First-principles data

Formula; Space group; System; Method; Nearest-neighbor Si-Ga distance (charge state 0) [Å]; Si off-site displacement, q = 0 [Å]
Ga3AlP4; P-43m; Si on P's site, an ordered alloy; HSE06; 2.37; 0.10